{"compound": "gaseous HfCl3(NEtMe)", "system": "name: trichloro(ethylmethylamido)hafnium", "method": "ωB97M-V//ωB97X-D3(BJ)", "change in the cation's energy on relaxing from the neutral's geometry [eV]": -0.57}
{"compound": "gaseous Ru(CO)2(CNMe)", "system": "name: dicarbonyl(methyl isocyanide)ruthenium", "method": "ωB97M-V//ωB97X-D3(BJ)", "change in the cation's energy on relaxing from the neutral's geometry [eV]": -0.22, "change in the anion's energy on relaxing from the neutral's geometry [eV]": -0.32}
{"compound": "gaseous GeMe2(CF3)", "system": "name: dimethyl(trifluoromethyl)germanium", "method": "ωB97M-V//ωB97X-D3(BJ)", "change in the cation's energy on relaxing from the neutral's geometry [eV]": -1.05, "change in the anion's energy on relaxing from the neutral's geometry [eV]": -0.76}
{"compound": "gaseous In(NEtMe)3", "system": "name: tris(ethylmethylamido)indium", "method": "ωB97M-V//ωB97X-D3(BJ)", "change in the cation's energy on relaxing from the neutral's geometry [eV]": -0.52}
{"compound": "gaseous Si(OH)(OMe)2", "system": "name: hydroxodimethoxosilicon", "method": "ωB97M-V//ωB97X-D3(BJ)", "change in the cation's energy on relaxing from the neutral's geometry [eV]": -1.60, "change in the anion's energy on relaxing from the neutral's geometry [eV]": -0.84}
{"compound": "gaseous Mo(O2CH)3", "system": "name: tris(formato)molybdenum", "method": "ωB97M-V//ωB97X-D3(BJ)", "change in the cation's energy on relaxing from the neutral's geometry [eV]": -0.77, "change in the anion's energy on relaxing from the neutral's geometry [eV]": -0.74}
{"compound": "gaseous Rh(OH)2", "system": "name: dihydroxorhodium", "method": "ωB97M-V//ωB97X-D3(BJ)", "remark": "a ground state's spin is unsure", "change in the cation's energy on relaxing from the neutral's geometry [eV]": -0.33}
{"compound": "gaseous SiH2(tBu)", "system": "name: (tert-butyl)dihydridosilicon", "method": "ωB97M-V//ωB97X-D3(BJ)", "change in the cation's energy on relaxing from the neutral's geometry [eV]": -1.05, "change in the anion's energy on relaxing from the neutral's geometry [eV]": -0.54}
{"compound": "gaseous GaMe(NMe2)", "system": "name: (dimethylamido)(methyl)gallium", "method": "ωB97M-V//ωB97X-D3(BJ)", "change in the cation's energy on relaxing from the neutral's geometry [eV]": -1.26, "change in the anion's energy on relaxing from the neutral's geometry [eV]": -0.41}
{"compound": "gaseous Al(CF3)Cl", "system": "name: chloro(trifluoromethyl)aluminium", "method": "ωB97M-V//ωB97X-D3(BJ)", "change in the cation's energy on relaxing from the neutral's geometry (the cation is rearranged) [eV]": -2.45, "change in the anion's energy on relaxing from the neutral's geometry [eV]": -0.51}
{"compound": "gaseous LaH(OMe)2", "system": "name: hydridodimethoxolanthanum", "method": "ωB97M-V//ωB97X-D3(BJ)", "change in the cation's energy on relaxing from the neutral's geometry (the cation is rearranged) [eV]": -1.60, "change in the anion's energy on relaxing from the neutral's geometry [eV]": -0.03}
{"compound": "gaseous MoSCl", "system": "name: chlorosulfidomolybdenum", "method": "ωB97M-V//ωB97X-D3(BJ)", "change in the cation's energy on relaxing from the neutral's geometry [eV]": -0.32, "change in the anion's energy on relaxing from the neutral's geometry [eV]": -0.24}
{"compound": "gaseous SnMe3(CH2Ph)", "system": "name: (benzyl)trimethyltin", "method": "ωB97M-V//ωB97X-D3(BJ)", "change in the cation's energy on relaxing from the neutral's geometry [eV]": -0.55}
{"compound": "gaseous CuCl(CO)", "system": "name: carbonylchlorocopper", "method": "ωB97M-V//ωB97X-D3(BJ)", "change in the cation's energy on relaxing from the neutral's geometry [eV]": -0.09, "change in the anion's energy on relaxing from the neutral's geometry [eV]": -0.19}
{"compound": "gaseous Ru(CO)4(SMe2)", "system": "name: tetracarbonyl(dimethyl sulfide)ruthenium", "method": "ωB97M-V//ωB97X-D3(BJ)", "change in the cation's energy on relaxing from the neutral's geometry [eV]": -1.03}
{"compound": "gaseous ZrCl4(thf)", "system": "name: tetrachloro(tetrahydrofuran)zirconium", "method": "ωB97M-V//ωB97X-D3(BJ)", "change in the cation's energy on relaxing from the neutral's geometry [eV]": -1.19, "change in the anion's energy on relaxing from the neutral's geometry [eV]": -0.47}
{"compound": "gaseous ZnCpMe", "system": "name: (cyclopentadienyl)(methyl)zinc", "method": "ωB97M-V//ωB97X-D3(BJ)", "change in the cation's energy on relaxing from the neutral's geometry (the cation is rearranged) [eV]": -0.42}
{"compound": "gaseous InF3", "system": "name: indium trifluoride", "method": "ωB97M-V//ωB97X-D3(BJ)", "change in the cation's energy on relaxing from the neutral's geometry [eV]": -1.14, "change in the anion's energy on relaxing from the neutral's geometry [eV]": -1.09}
{"compound": "gaseous BH(NEt2)", "system": "name: (diethylamido)hydridoboron", "method": "ωB97M-V//ωB97X-D3(BJ)", "change in the cation's energy on relaxing from the neutral's geometry [eV]": -1.32}
{"compound": "gaseous SiCl2(NiPr2)", "system": "name: dichloro(diisopropylamido)silicon", "method": "ωB97M-V//ωB97X-D3(BJ)", "change in the cation's energy on relaxing from the neutral's geometry [eV]": -1.20, "change in the anion's energy on relaxing from the neutral's geometry [eV]": -1.19}
{"compound": "gaseous CoMe(CO)", "system": "name: carbonyl(methyl)cobalt", "method": "ωB97M-V//ωB97X-D3(BJ)", "change in the cation's energy on relaxing from the neutral's geometry [eV]": -0.62}
{"compound": "gaseous FeOF", "system": "name: fluorooxoiron", "method": "ωB97M-V//ωB97X-D3(BJ)", "remark": "a ground state's spin is unsure; spin-contaminated", "change in the cation's energy on relaxing from the neutral's geometry [eV]": -0.33}
{"compound": "gaseous RuCl(NH2)", "system": "name: amidochlororuthenium", "method": "ωB97M-V//ωB97X-D3(BJ)", "remark": "spin-contaminated", "change in the cation's energy on relaxing from the neutral's geometry [eV]": -0.40}
{"compound": "gaseous Sr(OH)2", "system": "name: dihydroxostrontium", "method": "ωB97M-V//ωB97X-D3(BJ)", "change in the cation's energy on relaxing from the neutral's geometry [eV]": -0.99, "change in the anion's energy on relaxing from the neutral's geometry [eV]": -0.07}